Simulation summary

At the PBEsol level, RuIrCo in P3m1 (+2% uniaxial strain along [11-20]) shows a density of states within about 0.4 eV of the Fermi level of 1.215 states/eV per atom, a largest spin moment on one atom of 1.373 μB, an energy relative to the unstrained cell of 7.888 meV/atom and a uniaxial stress, positive in tension of 9.408 GPa.

According to PBE, RuBiO3 in R3m has a density of states within about 0.4 eV of the Fermi level of 0.620 states/eV per atom.

According to LDA, Ge5C7 in P3m1 has a density of states within about 0.4 eV of the Fermi level of 0.148 states/eV per atom.

According to PBE+D3(BJ), Pt3VTe8 in P2/m has a density of states within about 0.4 eV of the Fermi level of 0.470 states/eV per atom, a spin polarisation near the Fermi level of 32.38 % and a largest spin moment on one atom of 1.841 μB.

According to PBEsol, TaHf5N6 in P2/m has a density of states within about 0.4 eV of the Fermi level of 0.303 states/eV per atom.

According to r2SCAN, Hf3NbO8 in P-4m2 (-2% biaxial strain in the (001) plane) (remark: doubtful: the average over energy may be far from the value at the Fermi level itself, and can even change the other way) has a density of states within about 0.4 eV of the Fermi level of 0.267 states/eV per atom.

Experimentally, PdCo (phase not stated) has an ordered moment of 2 μB (for Co, neutron diffraction). At the PBE level, PdCo in Imma shows a density of states within about 0.4 eV of the Fermi level of 1.232 states/eV per atom, a spin polarisation near the Fermi level of -74.02 %, a largest spin moment on one atom of 1.912 μB and an energy relative to the R-3m order of -10.73 meV/atom.

At the r2SCAN level, GaIn3N2As2 in P-4m2 (under biaxial strain of +2% in the (100) plane) shows a density of states within about 0.4 eV of the Fermi level of 0.148 states/eV per atom.

At the optB88-vdW level, δ-molybdenum mononitride in P6_3mc shows a density of states within about 0.4 eV of the Fermi level of 0.397 states/eV per atom.

At the SCAN level, Co6ZnP4 in P-6m2 shows a density of states within about 0.4 eV of the Fermi level of 0.545 states/eV per atom.

According to r2SCAN, ZrNb5N6 in R32 (+4.5% biaxial strain in the (10-10) plane, other dimensions held) (remark: doubtful: the average over energy may be far from the value at the Fermi level itself, and can even change the other way) has a density of states within about 0.4 eV of the Fermi level of 0.295 states/eV per atom.

According to PBE, NiOs3Sb3As5 in Pm (under biaxial strain of -2% in the (001) plane) (remark: doubtful) has a density of states within about 0.4 eV of the Fermi level of 0.264 states/eV per atom.